{"formula": "SiO2(101) surface (α-cristobalite) bearing 4.9 OH/nm² as single silanols", "case": "reaction O-H* + SiMe3(OMe) + MeNH2 → O-SiMe3* + MeOH + MeNH2 (first ligand exchange), 1.63 nm² cell", "xc": "r²SCAN+rVV10", "zero-point correction to the co-adsorption energy of both molecules before reaction [eV]": 0.04, "change in the reaction energy on including ZPE, for separated reactants going to separated products [eV]": 0.02}